Simulation summary

## transition state of the gas-phase protolysis Pt(CH3)2(cod) + CH3OH → Pt(CH3O)(CH3)(cod) + CH4, singlet path; cod: 1,5-cyclooctadiene
ωB97X-D3(BJ) results
breaking Pt–C bond length: 2.41 Å
Pt–C Mayer BO (bond being broken): 0.48
breaking H–O bond length: 1.24 Å
H–O Mayer BO (bond being broken): 0.41
r(Pt–O) for the bond being formed: 2.27 Å
Mayer bond order of the incipient Pt···O bond: 0.29

## reaction IrH(CO)₃(g) → IrH(CO)₂(g) + CO(g)
B2GP-PLYP-D3(BJ)//ωB97X-D3(BJ) results
remark: not checked against measurements
bond strength (BDE, 0 K): 2.06 eV

## Si₄₀C₄₄H₆₀ model of a-SiC:H at 42 at% H, reaction Si-C + H2 → Si-H + H-C of one molecule with one Si-C bond, at one typical 1.88 Å bond of the attacked SiC4 unit, leaving-group C attached to 2 H and 2 Si, its other bonds at 107°, 108° and 111° to this one
r2SCAN+rVV10 results
remark: not checked against measurements; the glass is a bond-switching model
relative energy ΔE of the reactant complex (free gas + empty glass = 0): -0.10 eV

## AlSb (aluminum antimonide), Ru interstitial defect
HSE06 results
remark: a lower state may be missing; this method missed its lab check
upper limit of the stable charge-state range: 1 e

## hexagonal La2O3 (P-3m1), vacancy of O, charge -2, spin 1, on the O site with 4 La at a mean 2.39 Å, about C3v symmetry, nucleus: La with 6 O at 2.42 to 2.81 Å, with the most spin
DD-PBE0 on HSE06 geometries results
N↑ − N↓ in the atom's Voronoi cell: 0.434 electrons

## hydrogen-terminated Si₀.₅Ge₀.₅ (100)-(2×1) with singly capped dimer atoms, modified by adding 1.6 × 10¹⁴ cm⁻² of HCl, recoil ejection of SiH2 from the surface, kick along the outward normal to the group SiH2 as a whole, which has 1 Si-Si and 1 Si-Ge bonds to the surface and whose Si lies 1.87 Å below the highest atom, 1.22 nm² cell at 0 K, one trajectory after a recoil of 5.673 eV
r2SCAN molecular dynamics results
height gain of the SiH₂ after 8.95 fs: 0.52 Å
height gain of the SiH₂ after 19.46 fs: 1.05 Å
height gain of the SiH₂ after 33.43 fs: 1.56 Å
height gain of the SiH₂ after 52.35 fs: 2.01 Å
height gain of the SiH₂ after 85.35 fs: 2.52 Å
height gain of the SiH₂ after 131.55 fs: 3.02 Å

## alpha-aluminium oxide, C substituting for Al neighboring C substituting for O, charge -1, atom: O with 1 C at 1.46 Å and 3 Al at 1.98 to 2.09 Å, 1.5 Å from the defect
r2SCAN ΔSCF results
remark: such values missed their lab check
O 1s core-level shift (CLS) referenced to the ideal bulk crystal: 0.77 eV
initial-state O 1s binding-energy shift with respect to the pristine crystal: 1.22 eV
final-state contribution to the O 1s core-level shift relative to the perfect crystal: -0.45 eV

## AlMe3 adsorbed on Ge(100)-(2×1), with one OH and one H on each dimer, and every OH on the same side of the row, undissociated, 0.78 molecules/nm²
HSE06-D3//r2SCAN+rVV10 results
remark: not checked against measurements; counts from the monomer, though the vapour can be largely dimers; at best metastable, as a reacted form is lower in r2SCAN+rVV10
E_slab+ads − E_slab − E_ads,free: -1.53 eV

## Ru(0001) with 8.9 F/nm² on the terrace, etch step *RuF3 + *F → RuF4(g) (the Ru is an adatom, and takes F from the terrace), 1.01 nm^2 surface supercell
RPBE//r2SCAN+rVV10 results
remark: not checked against measurements; the path was followed in a higher electronic state
activation energy referenced to the starting configuration of the path: 0.03 eV
activation energy of the reverse reaction, measured from the adsorbed products: 0.43 eV

## gas-phase reaction SeH(NEtMe) → Se + HNEtMe
transition-state theory on ωB97M-V//PBE0-D3(BJ) results
remark: not checked against measurements; the products need a change of spin
decadic logarithm of k∞ in s⁻¹ at a temperature of 200 °C: -2.8
decadic logarithm of k∞ in s⁻¹ at a temperature of 300 °C: 0.0
decadic logarithm of k∞ in s⁻¹ at a temperature of 400 °C: 1.9

## gas-phase reaction [Li(NH2)]2 → 2 Li(NH2)
ωB97M(2)//PBE0-D3(BJ) results
remark: not checked against measurements
ΔH_diss(298 K): 254.6 kJ mol⁻¹

## monoclinic HfO2 (P21/c), P on O's site, on the O site with 4 Hf neighbours at a mean 2.20 Å, net spin 0 μB at charge +5 and 1 μB at charge +4, in a metastable form at charge +5
r2SCAN + one-dimensional multiphonon theory with HSE06 coupling results
remark: it has rearranged away from the named sites; one charge is never the lowest (negative U); an unsure charge correction; one vibration describes it poorly; other routes probably dominate; depends on where the coupling is taken; such values missed their lab check badly, and real capture can be far faster
direct multiphonon electron capture cross-section at 300 K, charge state +5: 5.5e-16 cm²

## titanium interstitial in amorphous TiN, largest interstitial voids as initial sites, relaxed, arithmetic mean over sites
RPBE on r2SCAN geometries results
remark: not checked against measurements; a learned potential made the glass
formation energy in the Ti-rich limit (bulk Ti reference): -0.75 eV

## K adatom on free-standing 1L 1H-TaS₂ with one V_Ta point defect, transition-state structure for through-plane migration across the sheet
rev-vdW-DF2 results
E_def(sheet): 1.05 eV

## In-Ga-Zn oxide (amorphous, 2:1:3 metal atomic ratio), O atom (bonded to 1 In and 3 Zn; 2.98 Å from the defect) at an O vacancy holding one H (charge +1; as H on metal; the missing O was bonded to 2 In and 2 Zn; nearest metals In at 1.9 Å, Zn at 1.9 Å, In at 2.4 Å, Zn at 2.4 Å and Zn at 3.7 Å)
HSE06 on r2SCAN geometries results
remark: such values missed their lab check; a learned potential made the glass
¹⁷O QCC (C_Q): -2.79 MHz

## aqueous cleavage of the Si-H bond of Si(SiH3)3-H (a cluster model of silicon) by F⁻ with NH4⁺, associative mechanism, 3 additional explicit waters, preformed etchant complex at 1 mol/L
ωB97M-V/SMD//B3LYP-D4 results
remark: this method missed its lab check
in vacuo electronic energy contribution to the free energy of activation at 25 °C: 31.8 kJ mol⁻¹
solvation contribution to the Gibbs free energy of activation (implicit solvent, 25 °C): 29.7 kJ mol⁻¹
ZPE correction to the activation free energy at 25 °C: -7.6 kJ mol⁻¹
thermal enthalpy part of the Gibbs energy barrier at 25 °C: 4.4 kJ mol⁻¹
−TΔS‡ at 25 °C: 42.1 kJ mol⁻¹

## clean GaAs(001) β2(2×4), reaction HCl(g) → Cl* + H* (dissociative adsorption) at the two atoms of one dimer (bare As and bare As), topmost dimer, cell area 2.55 nm²
HSE06-D3(BJ)//r2SCAN+rVV10 results
remark: not checked against measurements
E_ads of the unreacted molecule (negative = bound): -0.37 eV
E(product) − E(separated reactants): 0.54 eV

## a-SiO₂ (4.1 OH/nm²), reaction [C2H3O2]* + Ti(NMe2)4 → NMe2* + [C2H3O2]Ti(NMe2)3 (Ti(NMe2)4 = tetrakis(dimethylamido)titanium) at a full inhibitor layer of acetic acid (bound by AcOH + OH* → C2H3O2* + H2O; 3.4 per nm²), simulation cell cross-section 1.45 nm²
rev-vdW-DF2//r2SCAN+rVV10 results
remark: not checked against measurements; from a constrained structure, not a true saddle; one patch of a glass that a learned potential made; the slab has a lower form
ETS relative to the separated reactants: 0.17 eV
activation energy from the adsorbed state: 0.79 eV

## the gas-phase dissociative electron attachment e⁻ + CHClBr → CClBr + H⁻
r2SCAN-D4//ωB97X-D3(BJ) results
remark: not checked against measurements
thermochemical threshold at 0 K: 3.11 eV

## aqueous conversion of [In(C5H7O2)(OH)(H2O)3]⁺ (octahedral, singlet, ligand bound by 2 carbonyl O) to [In(C5H7O2)(OH)(H2O)4]⁺ (pentagonal bipyramidal, singlet, ligand bound by 2 carbonyl O), balanced by liquid water; ligand, in any protonation state: acetylacetonate
r2SCAN-D4/SMD//B3LYP-D4 with no outer waters results
remark: not checked against measurements
standard ΔG at 25 °C: 14.5 kJ mol⁻¹

## B-substituted Al₀.₆₇Sc₀.₃₃N in the rocksalt structure (B cation-site fraction 2.08%), fully relaxed, single Al₃₁Sc₁₆BN₄₈ SQS
r2SCAN+rVV10 results
average Bader charge per Al atom: 2.52 e
average Bader charge per Sc atom: 1.89 e
average Bader charge per B atom: 2.23 e
average Bader charge per N atom: -2.31 e

## clean Si-terminated RuSi(100) surface (CsCl-type structure), minimal surface repeat unit
r2SCAN + Boltzmann transport results
remark: this method missed its lab check on pure metals
complement of the specularity parameter, 1 - p (0 for specular scattering): 0.622
excess resistivity × film thickness per surface, thick-film limit: 20.61 μΩ cm nm
pre-relaxation diffuseness 1 - p of electron scattering (0 if perfectly specular): 0.762
Δρ·d per surface, thick-film limit, p = 0: 33.11 μΩ cm nm

## In-Ga-Zn oxide (amorphous, 1:1:4 metal atomic ratio), O atom (bonded to 1 Ga and 2 Zn at 1.84 to 1.95 Å), defect-free, melt-quenched sample 3
r²SCAN results
remark: such values missed their lab check; a learned potential made the glass
¹⁷O QCC (C_Q): 4.71 MHz
electric field gradient asymmetry parameter: 0.79

## clean NiAl(110) slab, C atom (bonded to O and Ni; one of 2 alike) of intact adsorbed Ni(CO)4, coverage 1.08 × 10¹⁴ cm⁻²
r2SCAN ΔSCF on r2SCAN+rVV10 geometries results
remark: not checked against measurements; partly dissociated, with a bond stretched by over 18%; at best metastable, as a reacted form is lower
C 1s core-electron binding energy shift (ΔCEBE) from the C with bonded neighbours O and Ni in Ni(CO)₄ vapour, once the pre-adsorption work function is added to the surface value: -2.71 eV
initial-state part of the C 1s shift (relative to C bonded to O and Ni in gaseous Ni(CO)4, after adding the adsorbate-free surface's work function): 0.28 eV
final-state (screening) part of the C 1s shift (relative to C bonded to O and Ni in gaseous Ni(CO)4, after adding the adsorbate-free surface's work function): -2.99 eV

## oxygen substituting for nitrogen at the 180-degree domain wall on (101̄0) in wurtzite AlN, IDB* in the zigzag orientation, -2% equibiaxial strain transverse to the polarization, +1 charge state, 92 Å² of boundary per defect, propagation restricted to a planar wall
r2SCAN+rVV10 results
remark: not checked against measurements
Eb of the pristine domain wall (same wall area): 3.814 eV

## one Mg atom dissolved in the fluorosilicate dielectric (SiOF) with 7% F, charge 0 e, most stable site in each amorphous cell, cell-averaged
PBEsol on r2SCAN geometries results
remark: not checked against measurements; the glass is a bond-switching model
formation energy in the Mg-rich limit (bulk Mg reference): 0.81 eV
solution energy relative to an isolated Mg atom: -0.91 eV

## the reaction SiN(CH3)2* + H* → HN(CH3)2* + Si* on Mo/Si-terminated tetragonal MoSi2(110)
r2SCAN+rVV10//rev-vdW-DF2 results
remark: not checked against measurements
surface reaction energy ΔE, each adsorbate in its own cell: -0.37 eV

## Ge on Sn's site in free-standing monolayer SnS (puckered)
dielectric-dependent range-separated hybrid r2SCAN results
remark: the defect holds the carrier little better than the perfect sheet does; an unsure charge correction; such values missed their lab check
(0/2+) charge transition level above the VBM: 0.41 eV
(0/2+) charge transition level below the CBM: 2.67 eV
ε(+2/0) − E_vac: -5.26 eV

## ionizing electron–Co(CO)(NO) collision in the gas phase that yields the Co(NO) cation, a neutral CO fragment and 2 free electrons
CCSD(T)//ωB97X-D3(BJ) results
remark: not checked against measurements; some of this molecule's thresholds have a large triples correction
thermochemical threshold at 0 K: 9.09 eV

## 4-atom Au cluster on the Co(0001) surface, lowest-energy structure lying parallel to the surface
RPBE results
shortest Au-Au distance in the cluster: 2.82 Å
minimum distance to surface Co atoms: 2.59 Å
net atomic charge summed over the cluster, Bader method: -1.10 e
Hirshfeld net spin population N↑ − N↓ of the cluster: 0.4 μ_B
E_adh (vs. isolated cluster at its as-adsorbed geometry, positive if bound): 6.60 eV

## magnesium aluminum oxide spinel, H interstitial defect
r²SCAN results
Bader charge on H for defect charge state q = +1: 0.58 e
Bader charge on H for defect charge state q = -1: -0.77 e

## GaN (gallium(III) nitride), Fe substituting for Ga neighboring a N vacancy, charge +2, spin 2, about Cs symmetry, nucleus: Fe with 3 N at 1.93 Å, part of the defect and with the most spin
DD-PBE0 on HSE06 geometries results
N↑ − N↓ in the atom's Voronoi cell: 3.704 electrons